With r²SCAN+rVV10, we obtain for the Ruddlesden-Popper phase Sr4Ti3O10 (epitaxial (001) film at +0.5% misfit strain, I4/mmm symmetry, axes referred to the undistorted Ruddlesden-Popper cell, a ≤ b) (remark: not checked against measurements; functionals disagree on whether it's polar) an ionic polarization calculated from formal charges of 0.0 μC/cm2.